rhombohedral (R3m) InGaZnO4 in which 6.25% of the In is replaced by Ti ([Ti] = 7.7×10²⁰ cm⁻³) (Ga/Zn layer-ordered crystal, periodic neutral dopants, pristine r2SCAN cell, no SOC) was studied in TASK on r²SCAN geometries (remark: not checked against measurements; the band is ill-defined, so it's taken as rigid; dopant states pin the Fermi level, so the carrier count is an estimate), where its Fermi level position above the CBM equals 0.758 eV. Ir-site Ru impurity at the 60° dislocation (b = 1/2⟨110⟩) in iridium (No. 225) (1/2⟨110⟩(111) slip system, dislocation line along ⟨110⟩, one defect every 8.1 Å along the dislocation) was studied in RPBE on PBEsol geometries (remark: the same calculation in r2SCAN missed its lab check in other metals), where its binding energy to the dislocation (positive = attractive) equals 0.07 eV. Within ωB97M-V//ωB97X-D3(BJ), the electron-induced loss of a singly charged hydrogen cation from gas-phase IrHF2 leaving neutral IrF2 and 2 free electrons (remark: not checked against measurements; unsure, as CCSD(T) disagrees) is found to have a thermochemical reaction threshold ΔE(0 K) of 16.07 eV. Within LAK on r²SCAN geometries, a Zn atom (neighbours O at 1.89, 1.93 and 1.99 Å; H at 1.81 Å; nearest metal Zn at 3.01 Å; 1.76 Å from the defect) at an O vacancy holding one H (charge -1; as H on metal; the missing O was bonded to 4 Zn; nearest metals Zn at 1.8 Å, Zn at 1.8 Å, Zn at 2.2 Å, Zn at 2.7 Å and Zn at 3.3 Å) in amorphous gallium-zinc oxide (1:5 Ga:Zn) (remark: such values missed their lab check; a learned potential made the glass; metals trap two of the electrons, and in HSE06 such forms are almost never as stable as charge +1; the sign means little, as η is near 1) is found to have a ⁶⁷Zn C_Q of -18.7 MHz and an EFG tensor asymmetry of 0.95. the gas-phase reaction ZnMe2 + H2S → ZnMe(SH) + CH4 was studied in r²SCAN-D4//PBE0-D3(BJ) (remark: not checked against measurements), where its reaction enthalpy ΔHr at T = 298 K equals -114.4 kJ/mol. Within DFT (PBEsol), interstitial Zr in Al3Zr (I4/mmm) (D023 structure) (remark: the same calculation in r2SCAN missed its lab check on diffusion in compounds; its lowest form is Zr on Al's site plus Al interstitial) is found to have an Em in the basal plane of 1.67 eV, a sum of defect formation energy and basal-plane migration barrier, stoichiometric crystal at 300 °C of 5.43 eV and a saddle-point energy relative to the unreconstructed defect, in the basal plane of 1.49 eV. The reaction Ru(tmm)(CO)3 → Ru(tmm)(CO)2* + CO (Ru(tmm)(CO)3 = tricarbonyl(trimethylenemethane)ruthenium) at a full inhibitor layer of (dimethylamino)dimethyl(octyl)silane (bound by SiMe2(nOct)(NMe2) + H* → SiC10H23* + C2H7N; 0.7 per nm²) on methylated amorphous SiO2 (a model of SiOCH), with 2.8 Si-CH3 and 1.4 OH per nm² (1.45 nm² cell) was studied in r²SCAN+rVV10 (remark: one patch of a glass that a learned potential made; the slab may have a lower form), where its TS bond length of the reacting Ru–O pair equals 2.85 Å and its TS bond length of the reacting Ru–C pair equals 2.98 Å. Within transition-state theory on ωB97M-V//r²SCAN+rVV10, Hf(NO3)4 adsorbed on a full inhibitor layer of acetic acid (bound by AcOH + NH2* → C2H3O2* + NH3; 4.3 per nm²) on amorphous Si3N4 film surface with NH2 and NH site densities of 4.3 and 4.3 nm⁻², respectively (at a gas pressure of 10 Pa, in a 1.16 nm² simulation cell) (remark: not checked against measurements; one patch of a glass that a learned potential made; the slab has a lower form; with estimated vibrations) is found to have a common logarithm of the fraction of sites occupied by the intact molecule at equilibrium at 250 °C, disregarding reactions of -4.0. Within HISS, an O vacancy in amorphous In-Ga oxide (In:Ga = 3:1) (180-atom sample no. 6) (remark: a learned potential made the glass; not checked against measurements; corrected for the glass's own relaxation) is found to have a long-range migration barrier from the lowest-energy site, charge state +2 of 1.35 eV. Within HSE06 + a hydrogenic model with r²SCAN's band mass, the Si_{i} defect in tantalum(V) nitride (No. 63) (remark: a lower state may be missing; this method missed its lab check) is found to have a (0/+) thermodynamic transition level above the valence band edge of 2.27 eV and a (0/+) thermodynamic transition level below the conduction band edge of 0.00 eV. Within DFT (r2SCAN), Ni interstitial in a-CaMgSi2O6 (defect charge 0, energetically preferred site of each cell, arithmetic mean over cells) (remark: not checked against measurements; a learned potential made the glass) is found to have a solution energy relative to bulk Ni of 2.16 eV and an insertion energy relative to an isolated Ni atom of -2.43 eV. Within a collision-limit estimate on ωB97M(2)//PBE0-D3(BJ), the gas-phase reaction HfCpCl3 → HfCpCl2 + Cl (remark: not checked against measurements) is found to have an upper-bound log10 k(p→∞) at 200 °C, with k in s⁻¹ of -36.0, an upper-bound log10 k(p→∞) at 300 °C, with k in s⁻¹ of -26.6 and an upper-bound log10 k(p→∞) at 400 °C, with k in s⁻¹ of -20.0. Within HSE06-D3(BJ)//r²SCAN+rVV10, the reaction Ge2H6 → GeH2(GeH3)* + H* on bare Si(100), with buckled dimers (p(2×2)) (1.18 nm² cell) (remark: r2SCAN+rVV10 missed its lab check on barriers; a lower path may exist) is found to have an Ea from the adsorbed state of 0.28 eV and a transition-state energy relative to the separated reactants of -0.64 eV. a free-standing (011) film of 8 cation layers cut from polar orthorhombic (Pca21) Hf0.5Zr0.5O2 (polar axis c, Hf and Zr in alternate planes, 1×2 cell, with 3 × (OH⁻ added on the positive face and H⁺ added on the negative face) per 75 Å² cell) was studied in PBEsol on r²SCAN+rVV10 geometries (remark: not checked against measurements; includes the effect of the field from its faces' net charge; it may have no barrier to the lower form; rough, as the bare film leaves this phase; only metastable), where its reaction energy ΔE per +/− charge pair deposited on the surfaces of the adsorbate-free slab, with H2O as reactant (negative if downhill) equals -1.066 eV. Within r²SCAN+rVV10, atomic F adsorbed on GaAs(100)-(2×2), ending in As-S pairs (adsorbate loading of 0.78 per nm²) (remark: a bond of the surface opens) is found to have a total Bader charge summed over the adsorbate atoms, net of nuclear charge of -0.76 e, a shift in the local vacuum level above the surface upon adsorption of 0.06 eV and an adsorbate spin magnetic moment from Hirshfeld partitioning (absolute value) of 0.06 μB. AlB2-type magnesium diboride (monocrystalline with (10-10) top facet, current flow in the plane of that facet and normal to [-12-10], zero surface specularity) was studied in r²SCAN + a Boltzmann size-effect model (remark: not checked against measurements; its bulk resistivity comes from a calculation that missed its lab check), where its electrical resistivity at T = 295 K for a square cross-section interconnect line with 5 nm width equals 29.1 μΩ-cm, its electrical resistivity at T = 295 K for a square cross-section interconnect line with 10 nm width equals 17.7 μΩ-cm and its electrical resistivity at T = 295 K for a square cross-section interconnect line with 20 nm width equals 11.7 μΩ-cm.